We ran PBE on CsCoHfI$_7$ (R3m) and found that its magnetic moment per atom is 0.0 Bohr magnetons per atom. We ran r²SCAN on Fe4RhP (P-3m1) and found that its magnetic moment per atom is 1.8 Bohr magnetons per atom. When CsTlF$_3$ (Fm$\bar{3}$m) is calculated with r²SCAN, the magnetic moment per atom is 0.0 Bohr magnetons per atom. When Ca2CoO4 (Pnma) is calculated with r2SCAN+U, the magnetic moment per atom is 0.0 Bohr magnetons per atom. We ran r2SCAN+rVV10 on Ca2Bi2TeCl5 (R3m) and found that its magnetic moment per atom is 0.0 Bohr magnetons per atom. We ran r²SCAN on CsLuF4 (Fmmm) and found that its magnetic moment per atom is 0.0 Bohr magnetons per atom. When Sr$_2$SeI$_2$ (P$\bar{3}$m1) is calculated with r2SCAN+rVV10, the magnetic moment per atom is 0.0 Bohr magnetons per atom. When HfCuSiAs (P4/nmm) is calculated with r²SCAN, the magnetic moment per atom is 0.0 Bohr magnetons per atom. When AgI (Cmcm) is calculated with r2SCAN+rVV10, the magnetic moment per atom is 0.0 Bohr magnetons per atom. We ran PBE on VCrPt$_6$ (Fm$\bar{3}$m) and found that its magnetic moment per atom is 0.5 Bohr magnetons per atom. When MgB2C2 (Imm2) is calculated with r²SCAN, the magnetic moment per atom is 0.0 Bohr magnetons per atom. When CsAsS$_2$ (Cc) is calculated with r²SCAN, the magnetic moment per atom is 0.0 Bohr magnetons per atom.